1. elpasolite Cs₂NaCeBr₆: r2SCAN+rVV10 (remark: the magnetic order is undecided) net magnetic moment μ 0.10 μ_B/atom
2. Al3SiO6F (R3m): DFT-r2SCAN net magnetic moment μ 0.00 μ_B/atom
3. LaMg2RuO6 (R-3): r2SCAN+rVV10 net magnetic moment μ 0.00 μ_B/atom
4. SrPbCu₂O₄ (Imm2, #44): DFT-r2SCAN net magnetic moment μ 0.00 μ_B/atom
5. CeThN₃ (C2/m, #12): DFT-PBEsol net magnetic moment μ 0.00 μ_B/atom
6. LuY2H4 (Immm): DFT-r2SCAN net magnetic moment μ 0.00 μ_B/atom
7. Sr₂NbMoO₆ (I4/m, #87): r2SCAN+U net magnetic moment μ 0.00 μ_B/atom
8. Ba₆N₃Br₂Cl (P3̄m1, #164): r2SCAN+rVV10 net magnetic moment μ 0.00 μ_B/atom